According to LAK, a neutral vacant lead site (Va_Pb) in Li3Pb [Fm-3m] (32-site supercell) has a D(E) averaged from about 0.4 eV below to about 0.4 eV above E_F of 0.303 states/eV per atom.
According to WC, a neutral vacant tin site (Va_Sn) in AuSn [Cmcm] (32-atom simulation cell, -1.5% equibiaxial strain parallel to (11-20)) has a D(E) averaged from about 0.4 eV below to about 0.4 eV above E_F of 0.363 states/eV per atom.
At the DFT (PBE) level, Ni substituting for Co in V3Co [Pm-3n] (1 in 8) shows a D(E) averaged from about 0.4 eV below to about 0.4 eV above E_F of 1.008 states/eV per atom.
According to DFT (PBE), NbWS2Se2 [P-6m2] (remark: doubtful) has a D(E) averaged from about 0.4 eV below to about 0.4 eV above E_F of 0.391 states/eV per atom.
At the DFT (PBE) level, NaCl-type yttrium antimonide shows a D(E) averaged from about 0.4 eV below to about 0.4 eV above E_F of 0.153 states/eV per atom.
According to PBE+D3(BJ), a carbon-for-boron substitution (C_B) (site 2 of 2) in MgAl3B8 [P6/mmm] (3.12% C substitution) (remark: doubtful: the cell isn't fully relaxed) has a D(E) averaged from about 0.4 eV below to about 0.4 eV above E_F of 0.107 states/eV per atom.
At the DFT (PBEsol) level, an aluminum-for-silicon substitution (Al_Si) in Ti3Co3GeSi2 [P31m] (site fraction 1/6) (remark: doubtful: the average over energy may be far from the value at the Fermi level itself, and can even change the other way) shows a D(E) averaged from about 0.4 eV below to about 0.4 eV above E_F of 0.707 states/eV per atom.
According to revPBE, Zr substituting for Hf (site 1 of 3) in Hf5NbC2N4 [P-3m1] (6.67% Zr) has a D(E) averaged from about 0.4 eV below to about 0.4 eV above E_F of 0.270 states/eV per atom.
According to DFT (PBEsol), a cadmium-for-gallium substitution (Cd_Ga) in Li2AuGa [F-43m] (site fraction 1/8) has a D(E) averaged from about 0.4 eV below to about 0.4 eV above E_F of 0.296 states/eV per atom.
According to DFT (PBE), MnFe2Ni5 [Cmmm] has a D(E) averaged from about 0.4 eV below to about 0.4 eV above E_F of 0.981 states/eV per atom, a spin polarization near the Fermi level of -19.07 % and a maximum local spin moment of 2.750 μB.
At the DFT (PBEsol) level, a neutral Si vacancy (site 6 of 8) in Hf4Ti3IrSi8 [Pm] (32-atom cell) shows a D(E) averaged from about 0.4 eV below to about 0.4 eV above E_F of 0.445 states/eV per atom.
At the PBEsol+D3(BJ) level, a neutral gallium self-interstitial (Ga_i) in AuCu3-type LuGa3 (32-site supercell) (remark: doubtful) shows a D(E) averaged from about 0.4 eV below to about 0.4 eV above E_F of 0.323 states/eV per atom.
According to r2SCAN+rVV10, tetratantalum hafnium pentacarbide (HfTa4C5) [C2/m] has a D(E) averaged from about 0.4 eV below to about 0.4 eV above E_F of 0.263 states/eV per atom.
According to rSCAN, tantalum monocarbide (TaC) [Immm] has a D(E) averaged from about 0.4 eV below to about 0.4 eV above E_F of 0.296 states/eV per atom.
At the DFT (PBE) level, a neutral bismuth self-interstitial (Bi_i) in BaPd2SbBi [Pmm2] (30-site supercell) shows a D(E) averaged from about 0.4 eV below to about 0.4 eV above E_F of 0.444 states/eV per atom.
At the DFT (PBE) level, TiTaSi4 [C2] shows a D(E) averaged from about 0.4 eV below to about 0.4 eV above E_F of 0.400 states/eV per atom.
At the WC level, CsBi2 [Fd-3m] (remark: doubtful) shows a D(E) averaged from about 0.4 eV below to about 0.4 eV above E_F of 0.599 states/eV per atom.
According to DFT (PBE), a scandium-for-titanium substitution (Sc_Ti) (site 2 of 2) in Ti2IrPtSi4 [Pm] (12.5% Sc substitution) has a D(E) averaged from about 0.4 eV below to about 0.4 eV above E_F of 0.490 states/eV per atom.
According to DFT-LDA, Hf3ZrSe4Te4 [Cm] has a D(E) averaged from about 0.4 eV below to about 0.4 eV above E_F of 0.239 states/eV per atom.
At the optB86b-vdW level, a neutral zinc antisite on the aluminum site (Zn_Al) in ZnAl [R-3m] (50-site supercell) (remark: doubtful: the k-mesh, or the interpolation on it, may be too coarse) shows a D(E) averaged from about 0.4 eV below to about 0.4 eV above E_F of 0.325 states/eV per atom.
According to rVV10, a neutral tellurium antisite on the tin site (Te_Sn) in SnWS2TeSe [P3m1] (24-site supercell) has a D(E) averaged from about 0.4 eV below to about 0.4 eV above E_F of 0.197 states/eV per atom.
According to DFT (PBEsol), a neutral vacant platinum site (Va_Pt) in Li2PtOsO6 [R-3] (40-site supercell) has a D(E) averaged from about 0.4 eV below to about 0.4 eV above E_F of 0.324 states/eV per atom.
According to DFT (PBE), WMoCuAl5 [P4/mmm] has a D(E) averaged from about 0.4 eV below to about 0.4 eV above E_F of 0.158 states/eV per atom.
According to DFT (PBEsol), a zinc-for-nickel substitution (Zn_Ni) in Fe2Ni [Immm] (site fraction 1/9) has a D(E) averaged from about 0.4 eV below to about 0.4 eV above E_F of 1.009 states/eV per atom, a spin polarization near the Fermi level of -39.34 %, a total spin magnetic moment of the cell of 51 μB and a maximum local spin moment of 2.570 μB.